| Crystal | System | Theory | Remark | Result |
|---|---|---|---|---|
| reaction Ru(chd)(CO)3* → Ru(cyclo[CH2CHCHCHCHCH])(CO)3* + H* on Ru(0001) precovered with 10.1 O per nm² | 1.59 nm² cell, chd: 1,3-cyclohexadiene | harmonic transition-state theory on RPBE//rev-vdW-DF2 | - | 300 °C reverse rate constant per site at unit coverages, log10(k/s⁻¹) 5.6; log10 of the unblocked reaction probability per gas-surface encounter at 300 °C (no blocking by the layer) -22.3 |
| the reaction CH2NH2* → CH2NH* + H* on Mo/N-terminated β-Mo2N(001) | - | harmonic transition-state theory on optB88-vdW//rev-vdW-DF2 | the same calculation in rev-vdW-DF2 missed its lab check on barriers | 300 °C reverse rate constant per site at unit coverages, log10(k/s⁻¹) -0.4 |
| Co(CH3N(CH3)CH2CHN(CH3)CH3)* → Co* + CH3N(CH3)CH2CHN(CH3)CH3* on CoAl(110) (mixed Al/Co termination) | - | harmonic transition-state theory on rev-vdW-DF2 | this method missed its lab check on barriers; the program warned about an electronic state | 300 °C reverse rate constant per site at unit coverages, log10(k/s⁻¹) 2.2 |
| the reaction OH* → H* + O* on Rh(111) precovered with 9.9 O per nm² | 1.01 nm² cell | harmonic transition-state theory on RPBE//rev-vdW-DF2 | the layer rearranges into a higher form than its reference, and a lower one may exist; the search may have missed a lower arrangement of the layer; the products may have a lower form, or attract | 300 °C reverse rate constant per site at unit coverages, log10(k/s⁻¹) 8.5 |